DFT results

With LDA, we obtain for CsSnSe₃ (No. 2) (remark: doubtful: it includes the strain energy of another functional's geometry) a ΔHf of -0.65 eV/atom.
Calculations on a (110) slab of Hf₅RuRh₄ (No. 123) (9.3 Å thick layer) with LDA yield a density of states within about 0.2 eV of the Fermi energy of 0.593 states/eV per atom.
Calculations on NbW₃Al₂N₆ (No. 146) with HSE06 yield a ΔHf of -0.54 eV/atom.
With PBEsol, we obtain for K₄AgCl₅ (No. 79) a direction-averaged hole mass mh (harmonic mean) of 1.983 m_0, a Hill shear modulus of 8.22 GPa, an isotropic Young's modulus in the Voigt–Reuss–Hill (VRH) scheme of 21.69 GPa, an elastic constant C11 of 37.97 GPa and an elastic constant C12 of 19.13 GPa.
With PBEsol, we obtain for Pd_{Ga}× in Ba₂RhPdGa (No. 129) (30-site supercell, all Δμ = 0 relative to the elemental phases) a defect formation energy of 1.45 eV.
Calculations on Mg₆Pt₅Ag (No. 10) with HSE06 (remark: doubtful: it includes the strain energy of another functional's geometry) yield a ΔHf of -0.86 eV/atom.
Calculations on V_{Si}× (site 2 of 3) in La₂Rh₃AlSi₄ (No. 115) (30-site supercell, all Δμ = 0 relative to the elemental phases) with LAK (remark: doubtful: it includes the strain energy of another functional's geometry) yield a defect formation energy of 1.13 eV.
Calculations on a (101) slab of Hf₂Au₂In (No. 136) (10.2 Å thick layer) with HSE06 yield a work function Φ of 3.83 eV.
Calculations on a (010) slab of RuRh₂Pt₆ (No. 12) (5.8 Å thick layer) with HSE06 (remark: doubtful: it includes the strain energy of another functional's geometry) yield an E_surf of 2.33 J m-2.
With PBEsol+D3(BJ), we obtain for V_{Rb}× (next to 8 Rb and 6 Sb) in Rb₅AgSb₂ (No. 166) (32 atoms per supercell) a net spin magnetisation per cell of 0.988 μB and a largest local spin magnetic moment μ_spin of 0.105 μB.
Calculations on a 2D sheet of CdI2-type CoBr₂ (2L) with r²SCAN+rVV10 yield a cleavage energy of 0.24 J m-2.
With LDA, we obtain for SrCo₂O₃ (No. 65) a density of states within about 0.4 eV of the Fermi energy of 0.923 states/eV per atom, an electron spin polarization in an energy window around EF of -67.24 % and a largest local spin magnetic moment μ_spin of 1.474 μB.